Simulation summary

The (100) surface plane of ordered InP₀.₆Sb₀.₄ (C2, #5) (film thickness 9.7 Å) was studied in DFT (PBEsol), where its electron affinity equals 3.5 eV.

CsTl₂NbTe₂Se₂ (Fmm2, #42) was studied in PET-OMat-S (machine-learned potential), where its bulk modulus equals 15 GPa.

Within hybrid DFT (HSE06), a (10-10) film of Sc3As2S (about 10 Å thick ({211} on the underlying cubic axes), with Bi for the outermost Sc) is found to have a mean density of states in a window of roughly ±0.2 eV centred on E_F of 0.195 states/eV per atom.

Within DFT (r2SCAN), a Br substitutional on Te (6-fold site) in GeAs₂Te₄ (R-3m, #166) (1 out of 16) (remark: doubtful: it includes the strain energy of another functional's geometry) is found to have an energy of substitution of -0.2 eV.

Within DFT (PBEsol), a (10-10) film of FeGa2Al6 (about 12 Å thick (on the ordered crystal's own axes), with Zr for the outermost Al) is found to have a total magnetic moment per atom of 0.1 μB/atom.

Within hybrid DFT (HSE06), a neutral missing Th atom in ThPtAl (P31m, #157) (54-atom cell, chemical potentials of the pure elements) (remark: doubtful: it includes the strain energy of another functional's geometry) is found to have an energy of formation of 3.9 eV.

A Re substitutional on Ga in GaAs (1 out of 16) was studied in DFT (r2SCAN), where its energy of substitution equals 3.1 eV.

Si₄C (I4₁/amd, #141) was studied in DFT-LDA, where its volume equals 15 Å³ per atom.